{"formula": "Mo2Re2S3Te5", "sg": "P3m1", "case": "under 1 GPa pressure", "xc": "DFT (r2SCAN)", "density of states within about 0.4 eV of the Fermi level [states/eV per atom]": 0.363, "spin polarisation near the Fermi level [%]": 22.61, "largest spin moment on one atom [μB]": 0.716}